Calculated properties

Zr$_{4}$N$_{3}$ (space group P$\bar{1}$, #2), substitutional C impurity at the N site (C$_{N}$) (site 1 of 2), sublattice concentration 1/12
functional: r2SCAN+D3(BJ)-ATM
DOS near E$_{F}$ (about ±0.4 eV): 0.355 states/eV per atom

ZrRhPdAu (space group Pmmm, #47)
functional: HSE06
DOS near E$_{F}$ (about ±0.4 eV): 0.222 states/eV per atom

Mn$_{2}$Fe$_{2}$Ni$_{3}$ (space group R3m, #160)
functional: optPBE-vdW
DOS near E$_{F}$ (about ±0.4 eV): 1.448 states/eV per atom
spin polarisation of the electronic states near the Fermi level: -17.94 %
max. atomic spin moment m$_{s}$: 2.769 Bohr magnetons

Au5Cu3Sn8 (space group P3m1), neutral N interstitial, 48-atom cell
functional: PBEsol
DOS near E$_{F}$ (about ±0.4 eV): 0.355 states/eV per atom

Sc$_{6}$Rh$_{5}$Ge (space group Immm, #71), neutral Rh-site vacancy (V$_{Rh}$) (site 3 of 3), supercell size: 24 atoms
functional: r2SCAN-L
DOS near E$_{F}$ (about ±0.4 eV): 0.555 states/eV per atom

FeAl3Si2 (space group Pbcn), Zn substituting for Fe, 25% Zn
functional: N12
DOS near E$_{F}$ (about ±0.4 eV): 0.310 states/eV per atom

trichromium silicide (space group Pm$\bar{3}$n, #223), substitutional Pd impurity at the Cr site (Pd$_{Cr}$), sublattice concentration 1/24
functional: r2SCAN
DOS near E$_{F}$ (about ±0.4 eV): 0.728 states/eV per atom

Ti$_{2}$V$_{13}$W$_{12}$ (space group I4/mmm, #139), short dopant–dopant distance
functional: HSE06
DOS near E$_{F}$ (about ±0.4 eV): 0.880 states/eV per atom

Co2HfSi2 (space group I4/mmm), Ir substituting for Hf, 20% Ir
functional: LAK
DOS near E$_{F}$ (about ±0.4 eV): 0.463 states/eV per atom

Nb3GaC2 (space group P63/mmc)
functional: TM
DOS near E$_{F}$ (about ±0.4 eV): 0.303 states/eV per atom

Mn$_{2}$Co$_{4}$PbSb (space group P4/mmm, #123)
functional: r2SCAN
DOS near E$_{F}$ (about ±0.4 eV): 0.386 states/eV per atom
spin polarisation of the electronic states near the Fermi level: 25.54 %
max. atomic spin moment m$_{s}$: 3.642 Bohr magnetons
MnCo$_{2}$Pb–MnCo$_{2}$Sb mixing energy (Fm$\bar{3}$m endmembers as reference): -10.83 meV per atom

CaCoPdGe$_{2}$ (space group I$\bar{4}$m2, #119), neutral Pd-site vacancy (V$_{Pd}$), supercell size: 25 atoms
functional: vdW-DF-cx
DOS near E$_{F}$ (about ±0.4 eV): 0.657 states/eV per atom
spin polarisation of the electronic states near the Fermi level: -1.83 %
total spin magnetic moment of the cell: 1.712 Bohr magnetons
max. atomic spin moment m$_{s}$: 0.688 Bohr magnetons

Y$_{2}$CuSe (space group P2$_{1}$/m, #11), neutral Se-site vacancy (V$_{Se}$), supercell size: 32 atoms
functional: HSE06
DOS near E$_{F}$ (about ±0.4 eV): 0.535 states/eV per atom

NbMoCr$_{3}$C$_{2}$ (space group Cm, #8)
functional: r2SCAN
DOS near E$_{F}$ (about ±0.4 eV): 0.636 states/eV per atom
G$_{VRH}$: 137.6 GPa
Hill-averaged Young's modulus: 358.1 GPa
Mo$_{2}$Cr$_{3}$C$_{2}$–Nb$_{2}$Cr$_{3}$C$_{2}$ mixing energy (C2/m endmembers as reference): 4.072 meV per atom
polycrystalline Poisson's ratio ν (Hill average): 0.301
polycrystalline P-wave velocity: 7.698 km/s

Pt7Pd (space group Fm-3m), Au substituting for Pt (next to 12 Pt), 1 in 28
functional: PBEsol
DOS near E$_{F}$ (about ±0.4 eV): 1.506 states/eV per atom

Si$_{5}$C (space group Cmc2$_{1}$, #36), neutral C-site vacancy (V$_{C}$), supercell size: 60 atoms
functional: HSE12s
remark: doubtful: the average over energy may be far from the value at the Fermi level itself, and can even change the other way
DOS near E$_{F}$ (about ±0.4 eV): 0.032 states/eV per atom